TlRb3O2 (space group Pmmn, #59) by r²SCAN+rVV10 shifted to the HSE06 gap -> α_direct at λ = 589 nm 5.1 per μm
Sn2Mn3Ge (space group P6/mmm, #191) by r²SCAN + SOC -> magnetocrystalline anisotropy constant 0.54 MJ/m³, anisotropy energy E_ani 0.12 meV per magnetic atom, magnetocrystalline anisotropy field μ₀H_A 1.7 T